{"formula": "bare Rh(111)", "case": "surface Rh atom (bonded to 9 Rh, and to Si of the adsorbate; 0.1 Å above the adsorbate-free surface's top heavy atom; one of 3 alike) beside the adsorbed product of the step SiMe3* → SiMe2* + Me* (earlier: SiMe3(NMe2) dissociates at its bond to NMe2), coverage 1.01 per nm²", "xc": "r²SCAN on r²SCAN+rVV10 geometries", "remark": "the product may have lower forms", "Bader charge of Rh (ground state) [e]": -0.41, "Bader charge of Rh (with the core hole, counting its charge) [e]": -0.45}
{"formula": "Rh_i in amorphous AlN", "case": "charge 0, mean over cells", "xc": "r2SCAN", "remark": "a learned potential made the glass", "Bader charge of Rh (at the start of migration) [e]": -0.68, "net spin moment (at the start of migration) [μB]": 1, "distance from Rh to its nearest atom (at the start of migration) [Å]": 2.06, "strain energy of the glass (at the start of migration) [eV]": 2.02}
{"formula": "MoP", "sg": "#187", "case": "migration of the Rh interstitial", "xc": "r2SCAN", "Bader charge of Rh (at the transition state) [e]": -0.34, "magnetic moment of Rh (at the transition state) [μB]": 0, "relaxation volume (at the transition state) [Å³]": 21.6, "shortest Rh-Mo distance (at the transition state) [Å]": 2.31, "shortest Rh-P distance (at the transition state) [Å]": 2.45}
{"formula": "HfN", "sg": "Fm-3m", "case": "Rh migration by the vacancy mechanism, on Hf's site, paired with a vacancy of Hf", "xc": "r2SCAN", "Bader charge of Rh (at the transition state) [e]": -0.25, "magnetic moment of Rh (at the transition state) [μB]": 0, "relaxation volume (at the transition state) [Å³]": 5.7, "shortest Rh-N distance (at the transition state) [Å]": 2.02, "shortest Rh-Hf distance (at the transition state) [Å]": 2.60}
{"formula": "ZrSi2", "sg": "#63", "case": "Rh in an interstitial position (Rh(i))", "xc": "r2SCAN", "Bader charge of Rh [e]": -2.10, "magnetic moment of Rh [μB]": 0, "relaxation volume [Å³]": 16.3, "shortest Rh-Si distance [Å]": 2.30, "shortest Rh-Zr distance [Å]": 2.96}